Simulation summary

Compound, Space group, Method, ΔH_f [eV/atom]
Au1 Ge1 O5 Sc1, P-1, r²SCAN, -1.79
Ca3 Se5 Si1, Pbcm, r²SCAN, -1.68
Sb4 Sc1 Ti3, R3, r²SCAN+rVV10, -0.62
O6 V2 Zr1, Pbca, r²SCAN+U, -2.92
NaCaAuHgAs2, P21/m, r²SCAN, -0.64
Cu1 Lu1 O3, Cmc2_1, r²SCAN+U, -2.27
Ac1 Co2 Ni3, Pmma, r²SCAN, -0.01
titanium triselenide (TiSe3), P2_1/m, r²SCAN+rVV10, -0.97
C1 Cu1 Ta4, P2_13, r²SCAN, -0.17
Li1 S3 Zr2, P3_1, r²SCAN, -1.81
Co1 Cr1 Ir1 Pd1 Pt1 Zn3, P4/nmm, r²SCAN, -0.33
Bi2 Fr1 Ra1 Rb1 Sr1, Pmc2_1, r²SCAN, -0.84